DFT results

HSE06 on r²SCAN geometries run on amorphous In-Ga-Zn oxide (In:Ga:Zn = 5:1:6), Zn atom (neighbours O at 1.92, 1.98 and 1.99 Å; H at 1.71 Å; nearest metal Zn at 3.01 Å; 1.71 Å from the defect) at an O vacancy holding two H (charge +1; as two H on metals; the missing O was bonded to 4 Zn; nearest metals Zn at 1.8 Å, Zn at 1.9 Å, Zn at 1.9 Å, Zn at 2.1 Å and Ga at 3.5 Å) (remark: a learned potential made the glass; the structure isn't a minimum in HSE06; the isotropic part lacks core polarization; this form is never the stable one in HSE06) finished: isotropic HFCC of ⁶⁷Zn = 17.4 MHz, ⁶⁷Zn HFC tensor principal value of least magnitude = 12.4 MHz, principal ⁶⁷Zn hyperfine coupling constant of intermediate magnitude = 13.1 MHz, largest-magnitude ⁶⁷Zn A-tensor principal component = 26.8 MHz
r²SCAN+rVV10 run on a-HfO2 (6.7 OH/nm²), reaction O-H* + HfCp(NMe2)3 → O-Hf(C5H5)(NMe2)2* + HNMe2 (HfCp(NMe2)3 = (cyclopentadienyl)tris(dimethylamido)hafnium) at a full inhibitor layer of methanesulfonic acid (bound by MeSO3H + OH* → CH3SO3* + H2O; 4.2 per nm²), 1.19 nm² cell (remark: an unconfirmed saddle; one patch of a glass that a learned potential made) finished: reacting H-N distance at the transition state = 1.58 Å, reacting Hf-O distance at the transition state = 2.02 Å, reacting O-H distance at the transition state = 1.10 Å, reacting Hf-N distance at the transition state = 2.34 Å